When rhombohedral CdZnSeTe (space group R3m) is calculated with WC (remark: doubtful: it includes the strain energy of another functional's geometry), the formation energy per atom is -0.49 eV per atom. We ran SevenNet-0 (machine-learned potential) on trigonal PbAs2O6 (space group P-31m) and found that its formation energy per atom is -1.31 eV per atom. When Sr3CdIrO6 (space group R-3c) is calculated with MACE-MPA-0 (machine-learned potential), the formation energy per atom is -2.13 eV per atom. When monoclinic MgCdZnO3 (space group C2/m) is calculated with SCAN (remark: doubtful: it includes the strain energy of another functional's geometry), the formation energy per atom is -1.89 eV per atom. When rhombohedral ScIn2GaO6 (space group R3) is calculated with WC, the formation energy per atom is -2.18 eV per atom. We ran LDA on trigonal SrCdZnAs2 (space group P3m1) (remark: doubtful: it includes the strain energy of another functional's geometry) and found that its formation energy per atom is -0.61 eV per atom. When hexagonal CoFe (space group P-6m2) is calculated with r2SCAN (remark: doubtful), the formation energy per atom is 0.58 eV per atom. When WGeSi (space group Cmcm) is calculated with r2SCAN (remark: doubtful: it includes the strain energy of another functional's geometry), the formation energy per atom is -0.06 eV per atom.